Calculated properties

Bi0.5Sb1.5S3 (space group Pnma), disordered solid solution / r²SCAN+rVV10 / formation energy: -0.35 eV per atom
Sc2S0.75Se2.25 (space group Fddd), disordered solid solution / r²SCAN / formation energy: -2.02 eV per atom
Nb5B6 (space group Cmmm) / r²SCAN / formation energy: -0.84 eV per atom
Mo0.476Nb0.524Si2 (space group P6_222), disordered solid solution / r²SCAN / formation energy: -0.48 eV per atom
Sr2V0.5Sn0.5O4 (space group I4/mmm), random alloy / r²SCAN+U / formation energy: -2.86 eV per atom
VAl0.75Pt2.25 (space group I4/mmm), disordered solid solution / r²SCAN / formation energy: -0.66 eV per atom
SrZr0.25Hf0.75O3 (space group Pnma), disordered solid solution / r²SCAN / formation energy: -3.64 eV per atom
Pb0.486Sn0.514Te (space group Fm-3m), disordered solid solution / r²SCAN+rVV10 / formation energy: -0.38 eV per atom
PbSnIBr3 (space group Cmcm) / r²SCAN+rVV10 / formation energy: -0.80 eV per atom
MgSnP2 (space group I-42d) / r²SCAN / formation energy: -0.41 eV per atom
MnGaGe (space group P4/nmm) / r²SCAN / formation energy: -0.12 eV per atom
Ca2CoRhO6 (space group P-1) / r²SCAN / formation energy: -1.90 eV per atom
Hf0.5Ta0.5C (space group Fm-3m), disordered solid solution / r²SCAN / formation energy: -0.92 eV per atom
Nb2NiSe5 (space group Cmcm) / r²SCAN+rVV10 / formation energy: -0.85 eV per atom
Mg1.476Mn0.524Si (space group Fm-3m), random alloy / r²SCAN / formation energy: -0.14 eV per atom
Mn0.25Zr0.75Pt3 (space group Pm-3m), random alloy / r²SCAN / formation energy: -0.97 eV per atom
Ti1.5Nb0.5GaC (space group P6_3/mmc), disordered solid solution / r²SCAN / formation energy: -0.81 eV per atom
Fe0.25Mn0.75Al6 (space group Cmcm), disordered solid solution / r²SCAN / formation energy: -0.12 eV per atom
Mg0.5Y0.5S (space group Fm-3m), disordered solid solution / r²SCAN / formation energy: -1.89 eV per atom
MgTa1.786Bi0.214O6 (space group P4_2/mnm), disordered solid solution / r²SCAN / formation energy: -2.94 eV per atom
Gd8Sn3O8 (space group C2/m) / r²SCAN / formation energy: -2.85 eV per atom
YTi0.375V0.625O3 (space group Pnma), disordered solid solution / r²SCAN+U / formation energy: -3.41 eV per atom
Ta5Ge1.5Ga1.5 (space group I4/mcm), random alloy / r²SCAN / formation energy: -0.37 eV per atom
Ag0.254Al0.746 (space group Fm-3m), random alloy / r²SCAN / formation energy: 0.02 eV per atom
V0.733Nb0.267B (space group Cmcm), disordered solid solution / r²SCAN / formation energy: -0.84 eV per atom
Cu2IrO5 (space group C2/c) / r²SCAN / formation energy: -0.69 eV per atom
scheelite-type SrMoO4 / r²SCAN / formation energy: -2.77 eV per atom; vs lab value: formation enthalpy -371.3 kcal/mol (298 K)
Cu2HgSiSe1.5S2.5 (space group Pmn2_1), disordered solid solution / r²SCAN / formation energy: -0.44 eV per atom
Si0.933W0.067C (space group F-43m), disordered solid solution / r²SCAN / formation energy: -0.17 eV per atom
In0.873Sb0.127P (space group F-43m), disordered solid solution / r²SCAN+rVV10 / formation energy: -0.21 eV per atom
IrSbS0.75Te0.25 (space group P2_13), disordered solid solution / r²SCAN / formation energy: -0.52 eV per atom
NiIr3O6 (space group P2/m) / r²SCAN / formation energy: -0.80 eV per atom